Compound, Symmetry, Theory, Absorption of a small sphere in water (400 to 700 nm) [μm²/μm³], Absorption of a small sphere in water (700 to 1350 nm) [μm²/μm³]
Ni3Cu3In2, Pmmm, r2SCAN, 19, 5.2
ZrIn2Al, P4/mmm, r2SCAN, 14, 5.5
Sc4Ir2Cu3, P-3m1, r2SCAN, 18, 5.4
Zr6InAl, Pm-3, r2SCAN, 16, 4.1
Ba2RhPt3Sn4, P-4m2, r2SCAN, 28, 5.6
LaCo2Zn, R-3m, r2SCAN, 18, 4.1
Y3Zn2Al9, Immm, r2SCAN, 10, 3.9
Ba2SnSbO6, Fm-3m, r2SCAN, 4.5, 40
BaPdPtAl, R3m, r2SCAN, 24, 5.5
Sc4AsPSe2, P2/m, r2SCAN, 12, 16
Zr3Rh2PdIn2Al, Amm2, r2SCAN, 13, 4.0
MgIn6Ga8, R-3, r2SCAN, 4.3, 1.3
Ca2Cu2Sn, C2/c, r2SCAN, 25, 5.2
V2WMo2, C2/m, r2SCAN, 10, 3.8
Ag4Sb3Se8, R-3m, r2SCAN+rVV10, 7.5, 6.3
Sr3Au4Sb4, Immm, r2SCAN+rVV10, 16, 8.8
SrNi5P3, Cmcm, r2SCAN, 23, 5.8
NbWIr6, P-6m2, r2SCAN, 5.9, 3.3
Y6C3Cl5, C2/m, r2SCAN, 11, 6.5
Zr3NiO, Cmcm, r2SCAN, 15, 5.0
La3Au4Ga4, Immm, r2SCAN, 23, 6.3
Ni2Cu5Zn2, Cm, r2SCAN, 20, 3.9
Sc2IrCu, P4/mmm, r2SCAN, 20, 7.4
Ti4Ir3Cu, Fmmm, r2SCAN, 12, 4.5